According to scalar-relativistic r2SCAN, the scandium–tungsten neutral-atom pair in isolation (lowest electronic state found, head-on collision, vs. center-of-mass energy) (remark: not checked against measurements; lacks spin-orbit coupling, which matters here) has a turning-point distance for a collision energy of 1 eV of 1.713 Å, a turning-point distance for a collision energy of 3 eV of 1.637 Å, a turning-point distance for a collision energy of 10 eV of 1.488 Å, a turning-point distance for a collision energy of 30 eV of 1.300 Å and a turning-point distance for a collision energy of 100 eV of 1.058 Å.
At the scalar-relativistic ωB97M-V level, an isolated pair of neutral Mn and Tl atoms (lowest electronic state found, head-on collision, by centre-of-mass energy) (remark: not checked against measurements) shows a turning-point distance for a collision energy of 300 eV of 0.888 Å, a turning-point distance for a collision energy of 1000 eV of 0.656 Å and a turning-point distance for a collision energy of 3000 eV of 0.475 Å.
According to scalar-relativistic LDA, the oxygen–zinc neutral-atom pair in isolation (lowest electronic state found, head-on collision, vs. center-of-mass energy) (remark: not checked against measurements) has a turning-point distance for a collision energy of 1 eV of 1.314 Å, a turning-point distance for a collision energy of 3 eV of 1.259 Å, a turning-point distance for a collision energy of 10 eV of 1.143 Å, a turning-point distance for a collision energy of 30 eV of 0.982 Å, a turning-point distance for a collision energy of 100 eV of 0.763 Å and a turning-point distance for a collision energy of 300 eV of 0.566 Å.
At the scalar-relativistic LDA level, an isolated pair of neutral Ar and Hf atoms (lowest electronic state found, head-on collision, by centre-of-mass energy) (remark: not checked against measurements; lacks spin-orbit coupling, which matters here) shows a turning-point distance for a collision energy of 1 eV of 2.185 Å, a turning-point distance for a collision energy of 3 eV of 1.945 Å, a turning-point distance for a collision energy of 10 eV of 1.655 Å, a turning-point distance for a collision energy of 30 eV of 1.376 Å and a turning-point distance for a collision energy of 100 eV of 1.076 Å.
According to scalar-relativistic Hartree-Fock, the calcium–tellurium neutral-atom pair in isolation (lowest electronic state found, head-on collision, vs. center-of-mass energy) (remark: not checked against measurements) has a turning-point distance for a collision energy of 1 eV of 2.231 Å, a turning-point distance for a collision energy of 3 eV of 2.092 Å, a turning-point distance for a collision energy of 10 eV of 1.828 Å, a turning-point distance for a collision energy of 30 eV of 1.512 Å, a turning-point distance for a collision energy of 100 eV of 1.169 Å and a turning-point distance for a collision energy of 300 eV of 0.869 Å.
According to scalar-relativistic CCSD(T), an isolated pair of neutral H and Pd atoms (lowest electronic state found, head-on collision, by centre-of-mass energy) (remark: not checked against measurements) has a turning-point distance for a collision energy of 1 eV of 1.080 Å, a turning-point distance for a collision energy of 3 eV of 1.010 Å, a turning-point distance for a collision energy of 10 eV of 0.870 Å, a turning-point distance for a collision energy of 30 eV of 0.700 Å, a turning-point distance for a collision energy of 100 eV of 0.507 Å and a turning-point distance for a collision energy of 300 eV of 0.3447 Å.
At the scalar-relativistic LDA level, an isolated pair of neutral He and Ni atoms (lowest electronic state found, head-on collision, by centre-of-mass energy) (remark: not checked against measurements) shows a turning-point distance for a collision energy of 1 eV of 1.206 Å, a turning-point distance for a collision energy of 3 eV of 1.085 Å, a turning-point distance for a collision energy of 10 eV of 0.915 Å, a turning-point distance for a collision energy of 30 eV of 0.734 Å, a turning-point distance for a collision energy of 100 eV of 0.524 Å and a turning-point distance for a collision energy of 300 eV of 0.3609 Å.
At the scalar-relativistic LDA level, the oxygen–potassium neutral-atom pair in isolation (lowest electronic state found, head-on collision, vs. center-of-mass energy) (remark: not checked against measurements) shows a turning-point distance for a collision energy of 1000 eV of 0.3486 Å and a turning-point distance for a collision energy of 3000 eV of 0.2135 Å.
According to scalar-relativistic LDA, the lanthanum–hafnium neutral-atom pair in isolation (lowest electronic state found, head-on collision, vs. center-of-mass energy) (remark: not checked against measurements; lacks spin-orbit coupling, which matters here) has a turning-point distance for a collision energy of 1 eV of 1.918 Å, a turning-point distance for a collision energy of 3 eV of 1.853 Å, a turning-point distance for a collision energy of 10 eV of 1.707 Å, a turning-point distance for a collision energy of 30 eV of 1.507 Å and a turning-point distance for a collision energy of 100 eV of 1.241 Å.
At the scalar-relativistic r2SCAN level, the nickel–yttrium neutral-atom pair in isolation (lowest electronic state found, head-on collision, vs. center-of-mass energy) (remark: not checked against measurements) shows a turning-point distance for a collision energy of 1 eV of 1.632 Å, a turning-point distance for a collision energy of 3 eV of 1.560 Å, a turning-point distance for a collision energy of 10 eV of 1.418 Å, a turning-point distance for a collision energy of 30 eV of 1.236 Å, a turning-point distance for a collision energy of 100 eV of 1.005 Å and a turning-point distance for a collision energy of 300 eV of 0.799 Å.
At the scalar-relativistic Hartree-Fock level, the iron–xenon neutral-atom pair in isolation (lowest electronic state found, head-on collision, vs. center-of-mass energy) (remark: not checked against measurements) shows a turning-point distance for a collision energy of 1 eV of 2.810 Å, a turning-point distance for a collision energy of 3 eV of 2.289 Å, a turning-point distance for a collision energy of 10 eV of 1.811 Å, a turning-point distance for a collision energy of 30 eV of 1.466 Å, a turning-point distance for a collision energy of 100 eV of 1.133 Å and a turning-point distance for a collision energy of 300 eV of 0.878 Å.
According to scalar-relativistic r2SCAN, the isolated neutral Se–Se diatomic system (lowest electronic state found, head-on collision, vs. center-of-mass energy) (remark: not checked against measurements) has a turning-point distance for a collision energy of 1000 eV of 0.608 Å and a turning-point distance for a collision energy of 3000 eV of 0.4231 Å.
According to scalar-relativistic LDA, the neon–calcium neutral-atom pair in isolation (lowest electronic state found, head-on collision, vs. center-of-mass energy) (remark: not checked against measurements) has a turning-point distance for a collision energy of 1000 eV of 0.389 Å and a turning-point distance for a collision energy of 3000 eV of 0.2372 Å.
At the scalar-relativistic MP2 level, the iron–molybdenum neutral-atom pair in isolation (lowest electronic state found, head-on collision, vs. center-of-mass energy) (remark: not checked against measurements; less sure, as one determinant describes the pair poorly) shows a turning-point distance for a collision energy of 100 eV of 0.988 Å.
At the scalar-relativistic PBE0 level, the chromium–antimony neutral-atom pair in isolation (lowest electronic state found, head-on collision, vs. center-of-mass energy) (remark: not checked against measurements) shows a turning-point distance for a collision energy of 1000 eV of 0.612 Å and a turning-point distance for a collision energy of 3000 eV of 0.4328 Å.
At the scalar-relativistic PBE0 level, the cobalt–copper neutral-atom pair in isolation (lowest electronic state found, head-on collision, vs. center-of-mass energy) (remark: not checked against measurements) shows a turning-point distance for a collision energy of 1000 eV of 0.527 Å and a turning-point distance for a collision energy of 3000 eV of 0.377 Å.